First-principles data

GGA-PBEsol run on ZrSiC2 in P63mc, +3% biaxial strain in the (0001) plane, other dimensions held finished: mean distance to the nearest neighbour = 2.002 Å, shortest distance from Si to its first shell of neighbours = 1.913 Å, longest distance from Si to its first shell of neighbours = 2.036 Å
GGA-PBE run on Sn4SiGe3N8 in P1 finished: hole mass (harmonic mean over directions) = 0.716 m_e
GGA-PBEsol run on orthorhombic ordered Hf0.25Zr0.25Ti0.5O2 in Imm2, No. 44, under biaxial strain of +0.8% in the (001) plane finished: lattice constant a = 6.720 Å, lattice constant b = 6.733 Å, lattice constant c = 6.143 Å, density = 5.896 g/cm³, mean distance to the nearest neighbour = 1.967 Å, shortest distance from Hf to its first shell of neighbours = 2.067 Å
GGA-PBE run on triclinic AgSbCl4 in P-1, No. 2 finished: calculated band gap = 0.00 eV
PET-MAD-S 1.6 (machine-learned potential) run on rhombohedral Zn6CdSe3Te4 in R3m, No. 160 finished: bulk modulus = 50 GPa
revPBE run on rhombohedral Mn4WVHf2 in R-3m, No. 166 finished: density of states within about 0.2 eV of the Fermi level = 0.554 states/eV per atom, spin polarisation near the Fermi level = -35.33 %, largest spin moment on one atom = 0.311 μB
PBE+D3(BJ) run on rhombohedral InSb3S6 in R3m, No. 160 finished: lattice constant a = 3.868 Å, lattice constant c = 53.80 Å, density = 4.806 g/cm³, mean distance to the nearest neighbour = 2.670 Å, shortest distance from Sb to its first shell of neighbours = 2.649 Å, longest distance from Sb to its first shell of neighbours = 2.875 Å
r²SCAN run on monoclinic AlCrSrO4 in C2, No. 5 finished: largest spin moment on one atom = 2.820 μB